Simulation summary

formula & space group & case & functional & remark & result \\
\hline
Pd$_2$Si & P$\bar{6}$2m, no. 189 & structure type Fe$_2$P, tensile axis ∥ [2$\bar{1}$$\bar{1}$0], other σ$_{ij}$ = 0 & r2SCAN & - & separation of the palladium–silicon neighbours most extended by the load at 12.5% applied tensile strain 2.952 Å; separation of the palladium–silicon neighbours most extended by the load at 13.8% applied tensile strain 2.997 Å; separation of the palladium–silicon neighbours most extended by the load at 14.3% applied tensile strain 3.018 Å; separation of the palladium–silicon neighbours most extended by the load at 15% applied tensile strain 3.042 Å; separation of the palladium–silicon neighbours most extended by the load at 17.5% applied tensile strain 3.151 Å \\
the gas-phase protolysis BF2CH3 + HF → BF3 + CH4 & - & - & r²SCAN-D4//ωB97X-D3(BJ) & - & heat of reaction ΔH at 298 K -130.2 kJ mol⁻¹ \\
MoSi$_2$ & - & surface step with line direction [1$\bar{1}$0] on the (110) plane, C11b structure, unreconstructed, one layer high & RPBE on rescaled PBEsol geometries & not checked against measurements; not converged with the slab's thickness or the k-mesh; fitted to a few narrow terraces & step interaction parameter A (E$_{int}$/L = A/w² for step length L and terrace width w) -719 meV Å \\
Al(CH$_3$)$_2$Cl* → Al(CH$_3$)$_2$* + Cl* on NiAl(110) (Al/Ni-terminated) with 3.0 nm⁻² of preadsorbed N,N'-dimethylacetamidinate & - & 1.64 nm² cell, Me-amd: N,N'-dimethylacetamidinate & rev-vdW-DF2 & this method missed its lab check on clean surfaces' barriers & barrier height from the adsorbed reactant to the transition state 0.99 eV; apparent activation energy relative to the gas-phase reactant 0.52 eV \\
Si & - & substitutional gold paired with an interstitial vanadium atom, ground-state configuration in each charge state & HSE06 & the spin is unsure & (0/-1) charge transition level above the VBM at -1.5% hydrostatic volume change 0.725 eV; (0/-1) charge transition level above the VBM at +1.5% hydrostatic volume change 0.733 eV; defect level (0/-1) above E$_v$ with -2% biaxial strain in the (001) plane, in the energetically preferred orientation 0.693 eV; defect level (0/-1) above E$_v$ with +2% biaxial strain in the (001) plane, in the energetically preferred orientation 0.613 eV; ε(0/-1) − E$_{VBM}$ for the lowest-energy orientation under [110] uniaxial stress at -1% strain 0.652 eV; ε(0/-1) − E$_{VBM}$ for the lowest-energy orientation under [110] uniaxial stress at +1% strain 0.703 eV \\
clean zincblende ZnS(110) & - & etch step *SH + *SH → *S + H2S(g) (H2S forming from SH and a neighbouring SH; once the site has reacted with 2 HF), 1.22 nm^2 surface supercell & ωB97M-V//r²SCAN+rVV10 & not checked against measurements; a higher saddle may lie on the way; a lower path may exist; the initial surface may have a lower form; the saddle covers only a later part of the step; the saddle covers only part of the step; the saddle may be that of another motion & reverse activation energy from the adsorbed products 2.02 eV \\
reaction Ti(N(CH3)2)4(g) + 2 SiH3CH3(g) → TiSi2(s) + 2 HN(CH3)2(g) + 2 CH3NCH2(g) + 2 H2(g) + 2 CH4(g) & - & - & ωB97M-V with measured sublimation enthalpies and rev-vdW-DF2's formation energy of the solid & this method missed its lab check & ΔH$_{rxn}$(298 K) 0.83 eV \\
the gas-phase protolysis RuCl4 + (CH3)2NNH2 → Ru(CH3N(CH3)NH)Cl3 + HCl & - & - & ωB97X-D3(BJ) & a ground state's spin is unsure & ΔS‡(298 K, 1 bar) relative to separated reactants on the singlet surface -191.9 J/(mol K); change in zero-point energy on going from the free reactants to the singlet transition state -4.0 kJ mol⁻¹ \\